Computed values

Compound	System	Functional	Remark	Impurity segregation energy from the most stable site in the ruthenium bulk (negative if the impurity is bound) [eV]
interstitial N at the asymmetric 70° grain boundary (10 -6 -4 1)/(8 -6 -2 -9) in hcp Ru	site ranked 67 of 130 from the most stable by a learned potential, 0.99 solute atoms per nm²	RPBE	not checked against measurements	-0.60